r2SCAN+rVV10 run on monoclinic La7Ir5 [C2/m] finished: formation energy = -0.69 eV/atom
r2SCAN run on monoclinic Hf4N [C2/m] finished: formation energy = -0.85 eV/atom
r2SCAN+rVV10 run on Y4As2O [I4/mmm] finished: formation energy = -1.73 eV/atom
r2SCAN+rVV10 run on NaInTe2 [Ibam] finished: formation energy = -0.73 eV/atom
r2SCAN run on tetragonal Pd5InSi [P4/mmm] finished: formation energy = -0.61 eV/atom
r2SCAN+D4 run on monoclinic MoAs2O7 [P2_1/c] finished: formation energy = -1.60 eV/atom
r2SCAN run on tetragonal CaTi2Ir2 [I4/mmm] finished: formation energy = -0.79 eV/atom
r2SCAN run on BiInTe2 [R-3m] finished: formation energy = -0.29 eV/atom
HSE06 run on monoclinic LiSnSe2 [Cm] finished: formation energy = -0.78 eV/atom
r2SCAN run on orthorhombic Y8B32N [Imm2], treated as non-magnetic finished: formation energy = -0.59 eV/atom
r2SCAN run on cubic RuPt15Si8 [F-43m] finished: formation energy = -0.78 eV/atom
r2SCAN run on monoclinic Li24Nb7MoO32 [Cm] finished: formation energy = -2.57 eV/atom
r2SCAN+rVV10 run on monoclinic Bi4TeS5 [P2_1/m] finished: formation energy = -0.40 eV/atom
r2SCAN+U+rVV10 run on monoclinic Mn3In2F8 [C2/m] finished: formation energy = -2.53 eV/atom
r2SCAN run on cubic Na3AuO [Pm-3m] finished: formation energy = -0.92 eV/atom
r2SCAN run on tetragonal Ba8HfTi7O24 [I4mm] finished: formation energy = -3.43 eV/atom